DFT results

unmodified palladium (111), ordered monolayer of the thiol C4H10S (R-SH → RS* + ½ H2, R = butyl), 3.81 molecules/nm², 1 per cell | rev-vdW-DF2 (remark: this kind of calculation missed its lab check; r2SCAN+rVV10's magnetism here may be an artefact; such changes were mostly too negative) | WF shift vs. uncoated substrate: -1.61 eV
Al3Zr (001) surface (I4/mmm), D023 structure, 17.2 Å slab, relaxed in the 1×1 cell, cut between atomic planes 2.14 Å apart, with 1 Al per cell outermost on one side and 2 Al per cell on the other, on the side cut with 2 Al per cell outermost, for the Al atom 2.09 Å below the outermost atom | r2SCAN (remark: r2SCAN probably overstates the clean faces' magnetism) | outward displacement from the ideal bulk position: -0.05 angstrom | lateral displacement relative to the bulk-terminated position: 0.00 angstrom | Bader charge: -0.30 e | nearest Al–Zr separation: 2.829 angstrom | on-site magnetic moment m: 0.00 Bohr magnetons
free-standing Hf0.5Zr0.5O2 slab (parent phase: polar orthorhombic Pca21, orientation: (100), cation layers: 6), polar c axis, alternate Hf and Zr layers, 1 × 2 in-plane cell, bare surfaces, 2 Sm-for-Hf substitution and 1 O vacancy per 51 Å² cell, dopants in the next-to-outermost cation plane at the face that had the lower vacuum level before doping | one-shot HSE06 on r2SCAN+rVV10 orbitals and geometries (remark: not checked against measurements; the k-mesh can miss a band edge; 4f levels left out) | ionization energy of the face with the higher pre-doping vacuum level: 8.36 eV | E_vac − E_VBM at the face with the lower vacuum level before doping: 7.63 eV | χ at the face whose vacuum level was higher before doping: 3.67 eV | electron affinity on the side that had the lower vacuum level in the undoped film: 2.94 eV | theoretical band gap (counting any surface states): 4.69 eV
hexagonal La2O3 (P-3m1), interstitial O, net spin 0 μB at charge +2 and 1 μB at charge +1, in a metastable form at charge +1 | r2SCAN (remark: one charge is never the lowest (negative U)) | generalized coordinate change ΔQ, charge states +2/+1: 9.12 amu^½ Å | largest shift in atomic position between the relaxed +2 and +1 charge states: 0.73 angstrom
Ruddlesden-Popper Sr5Ti4O13 with 2 La and 2 Na substituting for Sr per 2 formula units, lowest-energy ordering found, stress-free, space group P1, RP reference cell with a ≤ b | r2SCAN+rVV10 (remark: not checked against measurements; its symmetry isn't settled) | lattice constant a: 3.866 angstrom | unit cell parameter b: 3.869 angstrom | c lattice parameter: 35.998 angstrom | volume per formula unit: 269.19 Å³ | average M–X–M angle between connected octahedra: 167.7 ° | largest deviation of α, β or γ from 90°: 0.1 °
hydroxylated monoclinic HfO2(-111) surface (terminal OH 2.3 nm⁻², bridging OH 2.3 nm⁻²) after OH-to-F substitution of 3.1 nm⁻², recoil ejection of F from the surface, PKA: F with 2 F–Hf bonds to the surface, depth from topmost atom: 0.81 Å, E_PKA = 7.957 eV, direction: outward normal, cell: 1.31 nm², temperature: 0 K, one trajectory | r2SCAN molecular dynamics | peak magnitude of the restoring force acting on the F recoil: 2.65 eV/Å | outward normal displacement of F at peak force: 0.72 angstrom | polar emission angle as the F comes clear of the surface: 2 ° | lateral translational energy of F upon detachment from the surface: 0.00 eV | kinetic energy E_k of the slab as the fluorine atom comes free of the surface: 0.35 eV | maximum displacement magnitude among slab atoms when the F recoil has just cleared the surface: 0.39 angstrom
N3Nb4 (I4/mmm), Ca dissolved, rich limits from the elemental reference phases or the onset of spontaneous vacancy formation, neglecting secondary compound phases | PBEsol on r2SCAN geometries (remark: the same calculation in r2SCAN missed its lab check) | activation energy for Nb-vacancy-mediated diffusion at equilibrium under Nb-rich conditions, referenced to the most stable site: 5.61 eV | Q (V_Nb mechanism, equilibrium, N-rich, from the most stable site): 3.58 eV
V_O near the interface of amorphous Al2O3 deposited on monolayer MoS2, interface 1, depth 5.2 Å into a-Al2O3, 3 aluminum neighbors | HSE06+D3(BJ) (remark: one site in one model; one charge is only metastable; not converged with the cell's size; a lower structure may be missing; this method missed its lab check) | thermodynamic charge transition level ε(+2/0) relative to the valence band maximum of monolayer MoS2: 3.25 eV | adiabatic (+2/0) trap level below the monolayer MoS2 conduction band: -1.13 eV | defect level (+2/0) above E_V of a-Al2O3: 4.03 eV | trap depth below the conduction band of amorphous Al2O3, +2/0 transition: 1.41 eV
layered hexagonal GaN alloyed with Lu (33.3% of the cation sublattice), flat layers imposed, in-plane lattice fixed to that of wurtzite (0001) at +2% biaxial strain, one Ga32Lu16N48 special quasirandom structure | PBEsol (remark: not checked against measurements) | a: 3.426 angstrom | c-axis lattice constant: 4.828 angstrom
non-crystalline Ga-Zn oxide of metal composition Ga:Zn = 2:1, Ga atom (neighbours O at 1.85, 1.94, 1.95, 1.96 and 1.98 Å; nearest metal Ga at 3.09 Å; 4.43 Å from the defect) at an O vacancy (charge +1; the missing O was bonded to 2 Ga and 1 Zn; nearest metals Ga at 1.7 Å, Zn at 2.3 Å, Ga at 3.1 Å, Ga at 3.3 Å and Ga at 3.4 Å) | HSE06 on r2SCAN geometries (remark: not checked against measurements; a learned potential made the glass; it may ionize in a larger cell; this method's Ga and In couplings were 30 to 70% too small in two measured radicals; the isotropic part lacks core polarization; this form is never the stable one in HSE06) | isotropic hyperfine parameter for ⁶⁹Ga: 43.1 MHz | smallest-magnitude ⁶⁹Ga A-tensor principal value: 42.3 MHz | ⁶⁹Ga HFC tensor principal value of intermediate magnitude: 42.8 MHz | ⁶⁹Ga hyperfine coupling A_zz (largest-magnitude principal value): 44.1 MHz
elementary step Al(CH3)ClI* → Al(CH3)Cl* + I* on the Al/Cu-terminated θ-CuAl2(101) surface | RPBE//rev-vdW-DF2 (remark: this method puts whole depositions too far uphill) | reaction energy at infinite separation of the adsorbed species: -0.12 eV
amorphous In-Ga-Zn oxide (In:Ga:Zn = 1:4:1), Ga atom (bonded to 4 O; 2.80 Å from the defect) at interstitial H (charge -1; as H on metal; nearest metals In at 1.9 Å, In at 2.1 Å, Ga at 2.8 Å, In at 3.0 Å and Ga at 3.0 Å) | r2SCAN (remark: such values missed their lab check; a learned potential made the glass; usually not the lowest form at this charge) | ⁷¹Ga C_Q: 11.3 MHz | η (EFG): 0.89
bare GaAs(110), etch step *AsH2 + *AsH → *As + AsH3(g) (AsH3 forming from AsH2 and a neighbouring AsH; once the site has reacted with 3 HF), 1.35 nm² cell | r2SCAN+rVV10 (remark: the reference surface relaxed to a lower form; the saddle covers only a later part of the step) | out-of-plane dipole change per cell at the transition state (relative to the surface before reaction, positive outwards): -0.28 e Å
rhombohedral AlLaO3 (R-3c), W interstitial | DD-RSH-CAM (remark: a lower state may be missing; the guest may have taken a host atom's site; this method missed its lab check on levels) | spectral width of the emission at room temperature (h⁺ capture, initial q = +4): 0.76 eV
the reaction NH3* + O* → NH2* + OH* on Si/Ti-terminated C54-TiSi2(131) (axes a < b < c) | harmonic transition-state theory on optB88-vdW//rev-vdW-DF2 (remark: the same calculation in rev-vdW-DF2 missed its lab check on barriers) | log10 of the forward rate coefficient in s⁻¹ per surface site at 200 °C, for unit coverages of the reactants: -0.6 | log10 of the forward rate coefficient in s⁻¹ per surface site at 300 °C, for unit coverages of the reactants: 1.6 | log10 of the forward rate coefficient in s⁻¹ per surface site at 400 °C, for unit coverages of the reactants: 3.0 | 300 °C reverse rate constant per site at unit coverages, log10(k/s⁻¹): 7.7
tetragonal Hf0.5Zr0.5O2 (P42/nmc) doped with carbon on 3.12% of the anion sites, charge-balanced by oxygen vacancies on 3.12% of the O sites, fully relaxed, single Hf16Zr16C2O60 SQS | r2SCAN+rVV10 | CN_eff(Hf): 6.6 | mean bond length at Hf sites: 2.138 angstrom | CN_eff(Zr): 6.8 | mean bond length at Zr sites: 2.172 angstrom | CN_eff(O): 3.4 | mean bond length at O sites: 2.154 angstrom